Computed values

SnGeSeTe, sheet, +1% uniaxial strain along a shortest lattice vector; LDA; calculated energy gap 0.71 eV
PbSiC2 in P3m1, lattice parameters set to SnSiC2 values; HSE06@PBE; calculated energy gap 1.00 eV
WRu in Fd-3m; PBE; calculated energy gap 0.00 eV; vs observed: WRu (phase not stated): band gap = 0 eV (a metal, no gap)
LuAlS3 in C2/m; PBE0@PBE; calculated energy gap 3.50 eV